First-principles data

Calculations on Sn4Ta2Sc (I4/mmm, no. 139) with PBEsol yield a volume per atom of 21.3 A^3/atom. With PBEsol, we obtain for SeO2Br2 (P4/mmm) a volume per atom of 21.5 A^3/atom. Calculations on SnAg2GeSi2P6 (P1, no. 1) (ordered P1 structure with 50% unlike-atom pairs) with HSE06 (remark: doubtful) yield a calculated energy band gap of 0.39 eV. With r²SCAN+rVV10, we obtain for InC4Se2F2 (P-1, no. 2) a density of states N(E) averaged over approximately EF ± 0.4 eV of 0.084 states/eV per atom. Calculations on MnF2 (P4/nbm) with LMBJ yield a maximum local spin moment of 4.722 μB. Measurements on MnF2 (rutile, P42/mnm) find an ordered moment of 5 μB (for Mn). Calculations on Mg2Hg2SSe3 (P3m1) with MACE-MPA-0 (machine-learned potential) yield a Voigt–Reuss–Hill shear modulus of 14.77 GPa, a polycrystalline Young's modulus (Hill) of 39.70 GPa, a C11 of 63.01 GPa, a C12 of 35.43 GPa, a C13 of 28.32 GPa and a C33 of 70.96 GPa. Calculations on B2PAs (I-42d, no. 122) (uniaxial strain ∥ [001]: +1.6%) with r²SCAN+rVV10 yield a conduction-band effective mass of 0.29 mₑ. Calculations on C2H6O2S (Cmcm, no. 63) with rVV10 yield a direction-averaged hole mass mh (harmonic mean) of 1.977 mₑ. With optB86b-vdW, we obtain for BaLuP2O8 (P-3m1) a density of states N(E) averaged over approximately EF ± 0.4 eV of 0.782 states/eV per atom. Calculations on Ti6Al3C2N (P6322) (-1.5% biaxial strain in the (0001) plane) with r2SCAN yield a density of states N(E) averaged over approximately EF ± 0.4 eV of 0.408 states/eV per atom, a strain-induced change in total energy of 6.895 meV atom⁻¹ and an average in-plane stress (tensile positive) of -5.070 GPa. With PBEsol, we obtain for Zr6MnAu (Pmmm) a density of states N(E) averaged over approximately EF ± 0.4 eV of 1.028 states/eV per atom and an energy difference ΔE with respect to the I4/mmm ordered configuration of -37.71 meV atom⁻¹. With PBEsol, we obtain for Mg3Au2Zn (Cmmm) a formation energy per atom of -0.45 eV/atom. With r²SCAN+rVV10, we obtain for ordered In0.25Ga0.75P (P3m1, no. 156) (biaxial ε∥ = -3%, (10-10) plane) a volume per atom of 20.5 A^3/atom. With PBEsol, we obtain for LaSb2O4Cl (P4/mmm, no. 123) a volume per atom of 16.2 A^3/atom. With r²SCAN50, we obtain for AuCs4H3 (Fmmm, no. 69) a calculated energy band gap of 4.55 eV. With r2SCAN, we obtain for NbMg2O3 (C2/m, no. 12) a volume per atom of 9.9 A^3/atom.